TiZr<sub>2</sub>HfN<sub>4</sub> (Pmm2) by DFT-PBEsol => bulk modulus B 275 GPa
Hf<sub>2</sub>LaNaO<sub>6</sub> (R3) by DFT-r2SCAN => bulk modulus B 153 GPa